ordered SnTe₀.₂₅S₁.₇₅ in P3m1, biaxial ε∥ = +1.5%, (0001) plane by DFT (LDA) => energy relative to the unstrained cell 4.137 meV/atom, mean in-plane stress, positive in tension 1.891 GPa